OFR2 gives Ti2Si (P63/mmc, no. 194) a calculated E_g of 0.00 eV.
r²SCAN+D3(BJ) gives Li2CaMgBrCl5 (P1, no. 1) a calculated E_g of 5.94 eV.
HISS gives Rh2Ga2Ge (P-3m1, no. 164) a calculated E_g of 0.00 eV.
WC predicts that TaPt (P4/nmm) (-3% biaxial strain in the (100) plane) has a calculated E_g of 0.00 eV. In the lab, unstrained TaPt (phase not stated) shows a band gap of 0 eV (a metal, no gap).